When Cd3Hg5O8 [P1] is calculated with r2SCAN+D3(BJ), the theoretical density is 10.43 g/cc, the nearest-neighbor distance averaged over all atoms is 2.121 Å, the unit-cell parameter a is 6.107 Å, the b-axis length is 6.145 Å, the c is 6.764 Å and the average distance from Hg to its 2 nearest neighbors is 2.115 Å.
When Na2LiBa3SbBi2 [Amm2] is calculated with PBEsol, the theoretical density is 5.400 g/cc, the nearest-neighbor distance averaged over all atoms is 3.283 Å, the unit-cell parameter a is 5.047 Å, the b-axis length is 14.78 Å, the c is 8.281 Å and the average distance from Na to its 12 nearest neighbors is 3.638 Å.
We ran r2SCAN on Cr12Co3Ru [Fm-3] and found that its theoretical density is 8.254 g/cc, its nearest-neighbor distance averaged over all atoms is 2.268 Å, its unit-cell parameter a is 8.986 Å, its average distance from Ru to its 12 nearest neighbors is 2.557 Å and its average distance from Co to its 12 nearest neighbors is 2.497 Å.
We ran HSE06 on Sr2SnSbP [Cm] and found that its theoretical density is 4.750 g/cc, its nearest-neighbor distance averaged over all atoms is 2.899 Å, its unit-cell parameter a is 21.24 Å, its b-axis length is 4.236 Å, its c is 6.943 Å and its lattice angle β of the conventional cell is 90.90 deg.
We ran r2SCAN on Si3Te4 [C2/m] and found that its theoretical density is 5.362 g/cc, its nearest-neighbor distance averaged over all atoms is 2.776 Å, its unit-cell parameter a is 15.27 Å, its b-axis length is 3.905 Å, its c is 6.926 Å and its lattice angle β of the conventional cell is 116.9 deg.
When Cs2Sn2Bi2I3Br9 [P1] is calculated with PBEsol, the theoretical density is 4.194 g/cc, the nearest-neighbor distance averaged over all atoms is 2.983 Å, the unit-cell parameter a is 7.554 Å, the b-axis length is 7.618 Å, the c is 15.99 Å and the average distance from Br to its 2 nearest neighbors is 2.912 Å.
We ran PBEsol on Mn3V9Si4 [Pm-3m] and found that its theoretical density is 6.317 g/cc, its nearest-neighbor distance averaged over all atoms is 2.492 Å, its unit-cell parameter a is 5.783 Å, its average distance from Mn to its 8 nearest neighbors is 2.496 Å and its average distance from V to its 8 nearest neighbors is 2.507 Å.
We ran r2SCAN on Hf3Zr3In8 [Amm2] and found that its theoretical density is 8.708 g/cc, its nearest-neighbor distance averaged over all atoms is 3.024 Å, its unit-cell parameter a is 3.151 Å, its b-axis length is 14.42 Å, its c is 14.50 Å and its average distance from Hf to its 10 nearest neighbors is 3.113 Å.
When Hf3ZrMo2Ge4 [Amm2] is calculated with r2SCAN, the theoretical density is 10.56 g/cc, the nearest-neighbor distance averaged over all atoms is 2.604 Å, the unit-cell parameter a is 3.788 Å, the b-axis length is 9.589 Å, the c is 9.601 Å and the average distance from Hf to its 6 nearest neighbors is 2.764 Å.
When Mn2CoIrNi5 [Cm] is calculated with r2SCAN, the theoretical density is 10.26 g/cc, the nearest-neighbor distance averaged over all atoms is 2.471 Å, the unit-cell parameter a is 10.87 Å, the b-axis length is 3.583 Å, the c is 5.731 Å and the lattice angle β of the conventional cell is 108.3 deg.
We ran PBEsol on PtCo2Rh3Al6 [Cmmm] and found that its theoretical density is 8.511 g/cc, its nearest-neighbor distance averaged over all atoms is 2.496 Å, its unit-cell parameter a is 4.124 Å, its b-axis length is 12.35 Å, its c is 6.002 Å and its average distance from Co to its 8 nearest neighbors is 2.489 Å.
When Ni10Si2Se3S [Amm2] is calculated with r2SCAN+D3(BJ), the theoretical density is 6.994 g/cc, the nearest-neighbor distance averaged over all atoms is 2.302 Å, the unit-cell parameter a is 4.979 Å, the b-axis length is 4.980 Å, the c is 17.47 Å and the average distance from Se to its 4 nearest neighbors is 2.315 Å.
When PdPt5AlIn [Immm] is calculated with r2SCAN, the theoretical density is 16.47 g/cc, the nearest-neighbor distance averaged over all atoms is 2.786 Å, the unit-cell parameter a is 5.573 Å, the b-axis length is 5.608 Å, the c is 7.897 Å and the average distance from Pd to its 12 nearest neighbors is 2.794 Å.
We ran r2SCAN on Ta2TiNb3Mo10 [Amm2] and found that its theoretical density is 10.51 g/cc, its nearest-neighbor distance averaged over all atoms is 2.752 Å, its unit-cell parameter a is 6.387 Å, its b-axis length is 6.382 Å, its c is 12.78 Å and its average distance from Nb to its 8 nearest neighbors is 2.774 Å.
When Cu2In3GaTe8 [F222] is calculated with r2SCAN, the theoretical density is 5.739 g/cc, the nearest-neighbor distance averaged over all atoms is 2.637 Å, the unit-cell parameter a is 11.93 Å, the b-axis length is 12.07 Å, the c is 12.55 Å and the average distance from Ga to its 4 nearest neighbors is 2.652 Å.
When Pd5Ag2Au [Cmmm] is calculated with r2SCAN, the theoretical density is 12.45 g/cc, the nearest-neighbor distance averaged over all atoms is 2.800 Å, the unit-cell parameter a is 7.957 Å, the b-axis length is 7.982 Å, the c is 3.969 Å and the average distance from Ag to its 12 nearest neighbors is 2.814 Å.
We ran r2SCAN on Fe5Co3NiPd [Cm] and found that its theoretical density is 8.642 g/cc, its nearest-neighbor distance averaged over all atoms is 2.439 Å, its unit-cell parameter a is 12.20 Å, its b-axis length is 4.058 Å, its c is 5.010 Å and its lattice angle β of the conventional cell is 105.7 deg.
We ran r2SCAN on CuPt7Au [Imm2] and found that its theoretical density is 19.74 g/cc, its nearest-neighbor distance averaged over all atoms is 2.710 Å, its unit-cell parameter a is 2.778 Å, its b-axis length is 11.83 Å, its c is 8.322 Å and its average distance from Pt to its 12 nearest neighbors is 2.784 Å.
We ran HSE06 on La2O3 [Pnma] and found that its theoretical density is 6.858 g/cc, its nearest-neighbor distance averaged over all atoms is 2.402 Å, its unit-cell parameter a is 6.287 Å, its b-axis length is 3.588 Å, its c is 13.99 Å and its average distance from La to its 7 nearest neighbors is 2.558 Å. Measurements on La2O3 (P-3m1) find a density of 6.58 g/cm³.
When CuGaGe3 [P3121] is calculated with r2SCAN, the theoretical density is 6.618 g/cc, the nearest-neighbor distance averaged over all atoms is 2.499 Å, the unit-cell parameter a is 6.130 Å, the c is 8.122 Å, the average distance from Ge to its 8 nearest neighbors is 2.775 Å and the average distance from Ga to its 8 nearest neighbors is 2.789 Å.
We ran r2SCAN+D3(BJ) on Hf2TeS3Cl4 [Cm] and found that its theoretical density is 4.947 g/cc, its nearest-neighbor distance averaged over all atoms is 2.401 Å, its unit-cell parameter a is 6.348 Å, its b-axis length is 11.97 Å, its c is 6.906 Å and its lattice angle β of the conventional cell is 112.4 deg.
When Li2Y2IBr7 [Cm] is calculated with HSE06+D3, the theoretical density is 3.836 g/cc, the nearest-neighbor distance averaged over all atoms is 2.780 Å, the unit-cell parameter a is 13.99 Å, the b-axis length is 8.195 Å, the c is 8.167 Å and the lattice angle β of the conventional cell is 125.7 deg.
We ran r2SCAN on Cu3AgSi2Se6 [P1] and found that its theoretical density is 5.290 g/cc, its nearest-neighbor distance averaged over all atoms is 2.342 Å, its unit-cell parameter a is 6.796 Å, its b-axis length is 6.803 Å, its c is 6.888 Å and its average distance from Cu to its 4 nearest neighbors is 2.410 Å.
We ran HSE06 on BaSr3Mg2Si4O14 [Cm] and found that its theoretical density is 3.820 g/cc, its nearest-neighbor distance averaged over all atoms is 1.809 Å, its unit-cell parameter a is 11.50 Å, its b-axis length is 11.35 Å, its c is 5.234 Å and its lattice angle β of the conventional cell is 90.69 deg.